Computed values

formula  method  Im ε_inter at ħω = 3 eV  Im ε_inter at ħω = 5 eV
NiAs-type BeTe  r2SCAN meta-GGA  12  11